Simulation summary

Within r2SCAN+rVV10, Ba2MgMoO6 (R-3m) is found to have a ρ of 5.99 g/cm^3, a formation energy ΔEcp relative to the most competing phases of 51 meV per atom and an energy of cohesion of 5.85 eV atom⁻¹.

K3NaS2 (P4_2/mcm) was studied in r2SCAN+rVV10, where its ρ equals 1.85 g/cm^3 and its energy of cohesion equals 2.92 eV atom⁻¹.

Ba3Tm2O6 (R3) was studied in DFT (r2SCAN), where its ρ equals 6.55 g/cm^3.

Within DFT (PBE), Al2Ta4O13 (C2/m) is found to have a ρ of 6.69 g/cm^3, a formation energy ΔEcp relative to the most competing phases of 16 meV per atom and an energy of cohesion of 7.09 eV atom⁻¹.

Mg5S3Cl4 (C2/m) (nonmagnetic calculation) was studied in DFT (r2SCAN), where its ρ equals 2.43 g/cm^3 and its energy of cohesion equals 3.77 eV atom⁻¹.

Li2CoInO4 (C2/m) was studied in DFT (r2SCAN), where its ρ equals 5.53 g/cm^3, its formation energy ΔEcp relative to the most competing phases equals 50 meV per atom and its energy of cohesion equals 4.51 eV atom⁻¹.

Ho3Pt4Si4 (Immm) was studied in DFT (PBE), where its ρ equals 11.82 g/cm^3, its formation energy ΔEcp relative to the most competing phases equals 45 meV per atom and its total density of states (TDOS) at EF equals 0.37 per eV per atom.

Within DFT (r2SCAN), Fe3NiB2 (Fmm2) is found to have a ρ of 7.62 g/cm^3, a formation energy ΔEcp relative to the most competing phases of 21 meV per atom, an energy of cohesion of 5.41 eV atom⁻¹ and a total density of states (TDOS) at EF of 0.36 per eV per atom.

BaSrEr2Se3S2 (Cmc21) was studied in DFT (PBE), where its ρ equals 5.56 g/cm^3.

Measurements on InSbO4 (tetragonal, P42/mnm) find a density of 6.89 g/cm³ (calculated from lattice parameters). InSbO4 (indium antimonate) (Cmmm) was studied in DFT (r2SCAN), where its ρ equals 6.76 g/cm^3, its formation energy ΔEcp relative to the most competing phases equals 24 meV per atom and its energy of cohesion equals 4.42 eV atom⁻¹.

TaMnBe (Imma) was studied in DFT (r2SCAN), where its ρ equals 10.66 g/cm^3, its energy of cohesion equals 5.14 eV atom⁻¹ and its total density of states (TDOS) at EF equals 0.45 per eV per atom.

Within DFT (r2SCAN), LiMn2ReO6 (R3) is found to have a ρ of 6.39 g/cm^3, a formation energy ΔEcp relative to the most competing phases of 60 meV per atom and an energy of cohesion of 5.22 eV atom⁻¹.

PtScN (P4/nmm) was studied in DFT (r2SCAN), where its ρ equals 10.84 g/cm^3, its formation energy ΔEcp relative to the most competing phases equals 214 meV per atom, its energy of cohesion equals 6.09 eV atom⁻¹ and its total density of states (TDOS) at EF equals 0.38 per eV per atom.

Sr2Pr2NiCrO8 (Amm2) was studied in r2SCAN+U, where its ρ equals 6.32 g/cm^3 and its formation energy ΔEcp relative to the most competing phases equals -2 meV per atom.

ZrTiB4 (P6/mmm) was studied in DFT (r2SCAN), where its ρ equals 5.37 g/cm^3, its formation energy ΔEcp relative to the most competing phases equals 19 meV per atom, its energy of cohesion equals 6.93 eV atom⁻¹ and its total density of states (TDOS) at EF equals 0.11 per eV per atom.

Within DFT (r2SCAN), LuAu2Zn (Fm-3m) is found to have a ρ of 14.14 g/cm^3, a formation energy ΔEcp relative to the most competing phases of 56 meV per atom, an energy of cohesion of 3.81 eV atom⁻¹ and a total density of states (TDOS) at EF of 0.41 per eV per atom.